r2SCAN-D4/SMD//B3LYP-D4 predicts that the aqueous cleavage of the Si-O bond of Si(OH)2-O in the ring Si(OH)2O(Si(OH)2O)2 (a cluster model of strained SiO2) by HF (associative pathway, 3 additional explicit waters, etchant concentration 1 mol/L) (remark: this method missed its lab check) has a Gibbs energy barrier at 25 °C (largest rise from the reactants or any minimum reached first) of 37.9 kJ/mol and a log10 of the Eyring rate per bond in s⁻¹ (25 °C, 1 mol/L of etchant) of 6.1.
HSE06 on r2SCAN geometries gives an O atom (bonded to 2 In and 2 Zn at 1.91 to 2.28 Å) in amorphous In-Ga-Zn oxide (In:Ga:Zn = 1:1:2) (defect-free, quenched sample 3) (remark: such values missed their lab check; a learned potential made the glass) a quadrupole coupling C_Q of ¹⁷O of -2.85 MHz.
r2SCAN meta-GGA predicts that a freestanding NW (wire axis ∥ [10-10], D = 0.99 nm) of TaN (P-6m2, no. 187) (Ta18N18 per period, 36 atoms in total) (remark: magnetic here, unlike the bulk, perhaps spuriously) has a largest atomic magnetic moment of 0.45 μB, a lowest atomic magnetic moment (negative if opposed to the largest) of -0.23 μB and a net sum of the atomic magnetic moments (per 36-atom cell) of 0.05 μB.
rev-vdW-DF2 gives benzene adsorbed on Ru(0001), with a quarter layer of O in hcp hollows (2×2) (undissociated, 0.99 molecules/nm²) a shortest bond from adsorbate C to surface Ru of 2.22 Å.
r2SCAN + SOC gives LuPdGa2 (Cmcm, no. 63) (structure optimized with r2SCAN, axes chosen so that b > c > a) a ballistic conductance per area (across the (001) plane) of 0.458 ×10¹⁵ S/m², a ballistic conductance per area (across the (100) plane) of 0.535 ×10¹⁵ S/m², a ballistic conductance per area (across the (010) plane) of 0.435 ×10¹⁵ S/m², a ballistic conductance per area (across the (110) plane) of 0.520 ×10¹⁵ S/m², a ballistic conductance per area (across the (101) plane) of 0.523 ×10¹⁵ S/m² and a ballistic conductance per area (across the (011) plane) of 0.478 ×10¹⁵ S/m².
ωB97X-D3(BJ) gives gaseous AsHI⁻ (singlet, anion of: hydridoiodoarsenic) a harmonic wavenumber (mode 1 of 3 in ascending order) of 218 cm-1, a harmonic wavenumber (mode 2 of 3 in ascending order) of 683 cm-1 and a harmonic wavenumber (mode 3 of 3 in ascending order) of 2163 cm-1.
CCSD(T)//ωB97X-D3(BJ) gives gaseous GaMe2(CF3) (name: dimethyl(trifluoromethyl)gallium) (remark: not checked against measurements) an adiabatic ionization energy of 9.15 eV, an adiabatic electron affinity of 0.64 eV and an anion vertical detachment energy of 1.58 eV.
r2SCAN with semicore states gives an In atom (bonded to 6 O at 2.11 to 2.44 Å) (the higher in coupling of 2 such) in amorphous In-Ga-Zn oxide (In:Ga:Zn = 2:1:1) (defect-free, quenched sample 4) (remark: such values missed their lab check, which had only other elements; a learned potential made the glass) a quadrupole coupling C_Q of ¹¹⁵In of 55 MHz.